SCAN+rVV10 gives a neutral vacant germanium site (VGe) in Mn5FeGe3 in P6_3/mcm (relative to the pure elements, supercell of 36 atoms) (remark: doubtful: it includes the strain energy of another functional's geometry) a defect formation energy of 1.23 eV.